* LaLuAl2O6 (No. 155): DFT (r2SCAN) volume per atom 10.4 Å^3/atom
* MgMnSe2 (No. 17): a study of an altermagnet's splitting in HSE06 (with r2SCAN's k-mesh correction) (remark: from a coarse k-mesh) mean altermagnetic spin-splitting energy calculated with the HSE06 hybrid functional 0.091 eV
* BaHgF4 (I4/mcm): DFT (r2SCAN) E_form -2.87 eV/atom
* Sc2Hf3Pt3C (No. 193): DFT (r2SCAN) E_form -1.06 eV/atom
* TlCu2Te2 (I4/mmm): HSEsol calculated electronic band gap 0.00 eV
* LaAuAs (No. 164): DFT (PBE) volume per atom 24.3 Å^3/atom
* Cs2NaYBi2 (No. 72): DFT (PBE) calculated direct band gap 1.08 eV
* C5H5NCl2 (Cm): r2SCAN+D4 mass density 1.49 g cm⁻³, energy relative to competing phases 361 meV per atom
* LiTi2O4 (No. 166): r2SCAN+U (remark: the magnetic order is undecided) maximum on-site magnetic moment 0.40 μ_B, Fermi-level spin polarization magnitude 93 %
* Tl2SrV4O12 (No. 123): r2SCAN+rVV10 mass density 4.40 g cm⁻³, energy relative to competing phases 37 meV per atom, cohesive energy of the solid 5.63 eV/atom
* Ba2Cu4Zr3S10 (No. 12), temperature: 300: PET-OMAD, anharmonic (SCPH) (on a structure that the potential relaxed and DFT didn't) lowest static phonon frequency in the supercell at room temperature (SCPH, machine-learned potential) 22 1/cm, SCPH anharmonicity score at room temperature computed with a machine-learned interatomic potential 0.30, SCPH phonon free energy at room temperature using a machine learning interatomic potential -18.1 meV per atom, minimum T with no imaginary phonon modes (SCPH + MLIP) 0.0 K
* Cs5SbI2 (No. 123): optB86b-vdW (remark: the crystal is unstable) energy required to liberate iodine as a solid 2.94 eV per I atom
* Y2OsC2 (Pnma): DFT (r2SCAN) E_form -0.50 eV/atom
* CdInAlTe4 (No. 82): DFT (r2SCAN) mass density 5.27 g cm⁻³, cohesive energy of the solid 2.85 eV/atom
* Bi3O4I (No. 123): hybrid DFT (HSE06) calculated direct band gap 2.75 eV
* ReBr2Cl2 (No. 43): r2SCAN+rVV10 maximum on-site magnetic moment 1.53 μ_B, saturation magnetisation μ_0M_s 0.00 T, E(lowest non-FM order) − E(FM) -48 meV per magnetic atom
* Zr2Al (No. 70): DFT (PBE) mass density 5.62 g cm⁻³, energy relative to competing phases 119 meV per atom, cohesive energy of the solid 5.53 eV/atom, N(E_F) 0.96 per eV per atom; vs lab value: Zr2Al (phase not stated): density = 5.654 g/cm³ (X-ray density)
* Li4RhO4 (No. 136): DFT (r2SCAN) E_form -1.55 eV/atom
* Cs2CrI2Cl4 (No. 139): r2SCAN+U magnetic moment per atom 0.23 μ_B/atom
* Cu2MnFeS4 (No. 31): DFT (r2SCAN) magnetic moment per atom 0.02 μ_B/atom
* TaNbO2N2 (No. 4): r2SCANh magnetic moment per atom 0.00 μ_B/atom
* Cs2LiAg3Cl6 (C2): hybrid DFT (HSE06) calculated electronic band gap 3.94 eV
* LuFeNi4 (P-6m2): DFT (r2SCAN) magnetic moment per atom 0.74 μ_B/atom
* Ca2UO4 (No. 55): r2SCAN+U volume per atom 14.6 Å^3/atom
* Be2GaBS5 (P1): hybrid DFT (HSE06) calculated direct band gap 4.03 eV
* cadmium diphosphide (No. 33): DFT (r2SCAN) mass density 4.12 g cm⁻³, energy relative to competing phases -45 meV per atom, cohesive energy of the solid 2.82 eV/atom; vs lab value: density = 4.18 g/cm³ (α, single crystal, X-ray)
* ThFe12 (No. 191): DFT (r2SCAN) E_form 0.10 eV/atom
* Cr5F12 (No. 2): r2SCAN+U magnetic moment per atom 0.24 μ_B/atom
* OsNCl4 (No. 36): DFT (r2SCAN) maximum on-site magnetic moment 0.29 μ_B, saturation magnetisation μ_0M_s 0.00 T, E(lowest non-FM order) − E(FM) -4 meV per magnetic atom
* Ba3TiS5 (No. 140): DFT (r2SCAN) magnetic moment per atom 0.00 μ_B/atom
* TiTaCN (No. 166): DFT (r2SCAN) mass density 10.16 g cm⁻³, energy relative to competing phases 106 meV per atom, cohesive energy of the solid 7.47 eV/atom, N(E_F) 0.33 per eV per atom
* MgInPTe (R3m): HSEsol volume per atom 28.5 Å^3/atom